{"compound": "pentaniobium trisilicide", "space_group": "I4/mcm", "system": "reaction: uptake_H2", "method": "the RPA on a reaction (on r²SCAN's orbitals)", "−ΔE_RPA for H2 uptake [eV per molecule]": 0.03}